## PrIr2Si2 in Pnma
r2SCAN results
remark: 4f moments left out
magnetic moment: 0.00 μB per atom

## monoclinic ruthenium vanadium oxide (RuVO4) in P21/c, no. 14
r2SCAN results
magnetic moment: 0.08 μB per atom